Calculated properties

We ran HSE06 on interstitial H near the interface of SiO$_{2}$ on Si$_{0.75}$Ge$_{0.25}$(110) strained to Si (d = 0.3 Å from interface 1 into Si$_{0.75}$Ge$_{0.25}$, q = +1: 2 Si neighbours, q = -1: 1 Si neighbours) (remark: one site in one model; this method missed its lab check; includes rebonding) and found that its configuration-coordinate difference ΔQ between the +1 and -1 charge states is 6.0 amu^½ Å.
We ran DD-r²SCAN on the vacancy–tellurium complex (V$_\text{Ga}$–Te$_\text{As}$) in zinc-blende gallium monoarsenide [F$\bar{4}$3m] (spin magnetic moments of 2 and 1 μB in charge states 0 and -1, respectively) and found that its configuration-coordinate difference ΔQ between the q = 0 and q = -1 equilibrium geometries is 2.92 amu^½ Å and its peak atomic displacement for the 0/-1 charge-state pair is 0.13 Å.
When platinum in an interstitial position (Pt$_\text{i}$) in alpha-aluminum(III) oxide [R$\bar{3}$c] (M$_{tot}$ = 0 μ_B at q = 0, M$_{tot}$ = 1 μ_B at q = -1, metastable state at q = 0) is calculated with HSE06 (remark: one charge is never the lowest (negative U)), the configuration-coordinate difference ΔQ between the q = 0 and q = -1 equilibrium geometries is 7.40 amu^½ Å and the peak atomic displacement for the 0/-1 charge-state pair is 0.62 Å.
When titanium-site copper (Cu$_\text{Ti}$) in anatase (titanium(IV) oxide) (spin magnetic moments of 2 and 1 μB in charge states -1 and -2, respectively) is calculated with DD-r²SCAN, the configuration-coordinate difference ΔQ between the q = -1 and q = -2 equilibrium geometries is 2.35 amu^½ Å and the peak atomic displacement for the -1/-2 charge-state pair is 0.28 Å.
We ran HSE06 on oxygen-site phosphorus (P$_\text{O}$) in rutile tin(IV) oxide (spin magnetic moments of 1 and 0 μB in charge states +4 and +3, respectively) (remark: it has rearranged away from the named sites; one charge is never the lowest (negative U); the same atoms are lower as another defect; an unsure charge correction) and found that its configuration-coordinate difference ΔQ between the q = +4 and q = +3 equilibrium geometries is 1.54 amu^½ Å and its peak atomic displacement for the +4/+3 charge-state pair is 0.09 Å.
We ran HSE06 on interstitial H near the interface of HfO2 on GaAs(110) (0.2 Å into the GaAs from interface 2, the lower (110) face of GaAs against HfO2, bonded to 1 O at charge +1, bonded to 2 Hf at charge -1) (remark: one site in one model; its depth differs with its charge; this method missed its lab check; includes rebonding) and found that its configuration-coordinate difference ΔQ between the +1 and -1 charge states is 11.5 amu^½ Å.
When the vacancy–magnesium complex (V$_\text{In}$–Mg$_\text{Zn}$) in indium gallium zinc oxide (InGaZnO$_{4}$) [P2/m] (cation-ordered model, 6-fold O-coordinated In site, mean neighbour distance 2.19 Å, spin moment 1 μB at charge -2 and 0 μB at charge -3) is calculated with DD-r²SCAN (remark: the same atoms are lower as another defect; the pair isn't bound at some charges), the configuration-coordinate difference ΔQ between the q = -2 and q = -3 equilibrium geometries is 2.98 amu^½ Å and the peak atomic displacement for the -2/-3 charge-state pair is 0.17 Å.
When oxygen vacancy near the interface of (0001)-oriented GaN with HfO$_{2}$ (1.9 Å deep in a-HfO$_{2}$ on N-face GaN (000$\bar{1}$), interface 2, 2 Hf neighbours) is calculated with HSE06 (remark: one site in one model; one charge is only metastable; a nearby site is lower; a lower state of another sort isn't counted; includes a wider rearrangement of the stack; not converged with the cell's size; a lower structure may be missing; this method missed its lab check; includes rebonding), the configuration-coordinate difference ΔQ between the +2 and -1 charge states is 20.4 amu^½ Å.
When the carbon–aluminum complex (C$_\text{Si}$–Al$_\text{Si}$) in quartz (silicon(IV) oxide) [P3$_{2}$21] (spin magnetic moments of 2 and 1 μB in charge states +1 and 0, respectively) is calculated with HISS, the configuration-coordinate difference ΔQ between the q = +1 and q = 0 equilibrium geometries is 2.25 amu^½ Å and the peak atomic displacement for the +1/0 charge-state pair is 0.20 Å.
When oxygen-site tellurium (Te$_\text{O}$) in cubic diindium trioxide (spin magnetic moments of 1 and 0 μB in charge states +5 and +4, respectively) is calculated with r2SCAN (remark: one charge is never the lowest (negative U); it has rearranged away from the named sites; an unsure charge correction; one charge would lose its carrier to a band), the configuration-coordinate difference ΔQ between the q = +5 and q = +4 equilibrium geometries is 2.62 amu^½ Å and the peak atomic displacement for the +5/+4 charge-state pair is 0.20 Å.
When the silicon–carbon complex (Si$_\text{Hf}$–C$_\text{O}$) in monoclinic hafnium(IV) oxide [P2$_{1}$/c] (O site, CN = 4 (Hf), d$_{avg}$ = 2.20 Å, M = 1 μB (q = +1), 0 μB (q = 0)) is calculated with HISS (remark: it has rearranged away from the named sites; one charge is never the lowest (negative U)), the configuration-coordinate difference ΔQ between the q = +1 and q = 0 equilibrium geometries is 2.84 amu^½ Å and the peak atomic displacement for the +1/0 charge-state pair is 0.16 Å.
When yttrium-site iron (Fe$_\text{Y}$) in cubic yttrium sesquioxide [Ia$\bar{3}$] (Y site, CN = 6 (O), d$_{avg}$ = 2.28 Å, M = 3 μB (q = +2), 4 μB (q = +1)) is calculated with HISS, the configuration-coordinate difference ΔQ between the q = +2 and q = +1 equilibrium geometries is 2.47 amu^½ Å and the peak atomic displacement for the +2/+1 charge-state pair is 0.32 Å.
When O on C's site next to a vacancy of C in 4H-SiC [P63mc] (on the hexagonal site of C and the quasi-cubic site of C, net spin 1 μB at charge +3 and 0 μB at charge +2) is calculated with HISS (remark: one charge is never the lowest (negative U); the pair isn't bound at some charges), the configuration-coordinate difference ΔQ between the q = +3 and q = +2 equilibrium geometries is 1.41 amu^½ Å and the peak atomic displacement for the +3/+2 charge-state pair is 0.15 Å.
When N on O's site in hexagonal La2O3 [P-3m1] (net spin 0 μB at charge +7 and 1 μB at charge +6, in a metastable form at charge +7) is calculated with HISS (remark: it has rearranged away from the named sites; one charge is never the lowest (negative U); an unsure charge correction), the configuration-coordinate difference ΔQ between the q = +7 and q = +6 equilibrium geometries is 3.30 amu^½ Å and the peak atomic displacement for the +7/+6 charge-state pair is 0.18 Å.
When H interstitial near the amorphous ZrO$_{2}$/amorphous Al$_{2}$O$_{3}$ interface (within amorphous ZrO$_{2}$, 4.2 Å off interface 2, attached to 1 O in charge state q = +1, to 2 Zr in charge state q = -2) is calculated with HSE06 (remark: one site in one model; this method missed its lab check; includes rebonding), the configuration-coordinate difference ΔQ between the +1 and -1 charge states is 11.2 amu^½ Å.
When Al on Ge's site next to Ga on Ge's site in diamond-cubic Ge [Fd-3m] (net spin 1 μB at charge -1 and 0 μB at charge -2) is calculated with DD-r²SCAN (remark: the pair isn't bound at some charges), the configuration-coordinate difference ΔQ between the q = -1 and q = -2 equilibrium geometries is 1.79 amu^½ Å and the peak atomic displacement for the -1/-2 charge-state pair is 0.10 Å.
When nitrogen in an interstitial position (N$_\text{i}$) in carbon (C) [Fd$\bar{3}$m] (spin magnetic moments of 0 and 1 μB in charge states +1 and 0, respectively) is calculated with DD-r²SCAN, the configuration-coordinate difference ΔQ between the q = +1 and q = 0 equilibrium geometries is 0.36 amu^½ Å and the peak atomic displacement for the +1/0 charge-state pair is 0.03 Å.
We ran HISS on the manganese–germanium complex (Mn$_\text{Ga}$–Ge$_\text{Ga}$) in wurtzite gallium mononitride (spin magnetic moments of 3 and 4 μB in charge states +2 and +1, respectively) (remark: the pair isn't bound at some charges) and found that its configuration-coordinate difference ΔQ between the q = +2 and q = +1 equilibrium geometries is 1.35 amu^½ Å and its peak atomic displacement for the +2/+1 charge-state pair is 0.14 Å.
When zirconium-site beryllium (Be$_\text{Zr}$) in m-zirconium(IV) oxide (M$_{tot}$ = 0 μ_B at q = 0, M$_{tot}$ = 1 μ_B at q = -1, metastable state at q = 0) is calculated with DD-r²SCAN (remark: it has rearranged away from the named sites; the same atoms are lower as another defect; one charge is never the lowest (negative U)), the configuration-coordinate difference ΔQ between the q = 0 and q = -1 equilibrium geometries is 4.14 amu^½ Å and the peak atomic displacement for the 0/-1 charge-state pair is 0.52 Å.
When gallium-site iridium (Ir$_\text{Ga}$) in 3C-gallium monophosphide (spin magnetic moments of 3 and 2 μB in charge states -1 and -2, respectively) is calculated with DD-r²SCAN (remark: the spin is unsure), the configuration-coordinate difference ΔQ between the q = -1 and q = -2 equilibrium geometries is 2.62 amu^½ Å and the peak atomic displacement for the -1/-2 charge-state pair is 0.14 Å.
We ran HISS on gallium-site molybdenum (Mo$_\text{Ga}$) in monoclinic gallium sesquioxide (Ga site type: 4 × O at mean 1.84 Å, spin polarization 0 μB at q = +3 and 1 μB at q = +2, metastable minimum used for q = +2) and found that its configuration-coordinate difference ΔQ between the q = +3 and q = +2 equilibrium geometries is 2.92 amu^½ Å and its peak atomic displacement for the +3/+2 charge-state pair is 0.21 Å.
When hafnium-site gold (Au$_\text{Hf}$) in hafnium zirconate (HfZrO$_{4}$) [Pc] (spin magnetic moments of 0 and 1 μB in charge states -3 and -4, respectively) is calculated with HISS (remark: it has rearranged away from the named sites; one charge is never the lowest (negative U)), the configuration-coordinate difference ΔQ between the q = -3 and q = -4 equilibrium geometries is 6.33 amu^½ Å and the peak atomic displacement for the -3/-4 charge-state pair is 0.58 Å.
We ran r2SCAN on the hafnium–germanium complex (Hf$_\text{Si}$–Ge$_\text{Si}$) in β-trisilicon tetranitride (spin magnetic moments of 0 and 1 μB in charge states 0 and -1, respectively) (remark: one charge is never the lowest (negative U); the pair isn't bound at some charges) and found that its configuration-coordinate difference ΔQ between the q = 0 and q = -1 equilibrium geometries is 2.36 amu^½ Å and its peak atomic displacement for the 0/-1 charge-state pair is 0.14 Å.
When the vacancy–copper complex (V$_\text{Zn}$–Cu$_\text{Zn}$) in wurtzite zinc monoxide [P6$_{3}$mc] (spin magnetic moments of 3 and 2 μB in charge states 0 and -1, respectively) is calculated with HISS, the configuration-coordinate difference ΔQ between the q = 0 and q = -1 equilibrium geometries is 2.78 amu^½ Å and the peak atomic displacement for the 0/-1 charge-state pair is 0.18 Å.
When magnesium-site lead (Pb$_\text{Mg}$) in rock-salt magnesium monoxide (spin magnetic moments of 0 and 1 μB in charge states +2 and +1, respectively) is calculated with DD-r²SCAN, the configuration-coordinate difference ΔQ between the q = +2 and q = +1 equilibrium geometries is 1.22 amu^½ Å and the peak atomic displacement for the +2/+1 charge-state pair is 0.11 Å.
When O interstitial near the interface of a-Al$_{2}$O$_{3}$ and the ($\bar{2}$01) face of β-phase Ga$_{2}$O$_{3}$ (distance to interface 1 = 3.1 Å, in a-Al$_{2}$O$_{3}$, local coordination 2 Al + 1 O at q = +2, 3 Al at q = -2) is calculated with HSE06 (remark: one site in one model; this method missed its lab check; includes rebonding), the configuration-coordinate difference ΔQ between the 0 and -2 charge states is 13.3 amu^½ Å.
We ran HSE06 on interstitial H near the interface of amorphous Al2O3 on amorphous SiO2 (3.6 Å into the amorphous SiO2 from interface 1, bonded to 1 O at charge +1, bonded to 1 Si at charge -1) (remark: one site in one model; its depth differs with its charge; this method missed its lab check; includes rebonding) and found that its configuration-coordinate difference ΔQ between the +1 and -1 charge states is 9.4 amu^½ Å.
When the manganese–boron complex (Mn$_\text{i}$–B$_\text{Si}$) in diamond cubic elemental silicon [Fd$\bar{3}$m] (spin magnetic moments of 5 and 4 μB in charge states +1 and 0, respectively) is calculated with HISS, the configuration-coordinate difference ΔQ between the q = +1 and q = 0 equilibrium geometries is 0.95 amu^½ Å and the peak atomic displacement for the +1/0 charge-state pair is 0.07 Å.
When a C vacancy near the interface of Al$_{2}$O$_{3}$ on the (0001) face of 4H-SiC (Si-coordinated site (CN = 4) in 4H-SiC, d = 1.4 Å from interface 1, (0001) Si face in contact with Al$_{2}$O$_{3}$) is calculated with HSE06 (remark: one site in one model; this method missed its lab check; includes rebonding), the configuration-coordinate difference ΔQ between the 0 and -2 charge states is 5.8 amu^½ Å.
When an O vacancy near the interface of amorphous HfO2 on amorphous In2O3 (0.6 Å into the amorphous In2O3 from interface 1, at a site bonded to 1 Hf + 2 In) is calculated with HSE06 (remark: one site in one model; one charge is only metastable; the glass itself may hold the carrier; a lower state of another sort isn't counted; a lower structure may be missing; this method missed its lab check; includes rebonding), the configuration-coordinate difference ΔQ between the +2 and 0 charge states is 14.1 amu^½ Å.
We ran HSE06 on Co on Al's site in rhombohedral LaAlO3 [R-3c] (net spin 0 μB at charge 0 and 1 μB at charge -1, in a metastable form at charge -1) (remark: a lower electronic state was found) and found that its configuration-coordinate difference ΔQ between the q = 0 and q = -1 equilibrium geometries is 1.92 amu^½ Å and its peak atomic displacement for the 0/-1 charge-state pair is 0.14 Å.
We ran HISS on aluminum-site potassium (K$_\text{Al}$) in wurtzite aluminium nitride (spin magnetic moments of 1 and 0 μB in charge states +1 and 0, respectively) (remark: the spin is unsure; may be a broken-symmetry spin state) and found that its configuration-coordinate difference ΔQ between the q = +1 and q = 0 equilibrium geometries is 1.88 amu^½ Å and its peak atomic displacement for the +1/0 charge-state pair is 0.19 Å.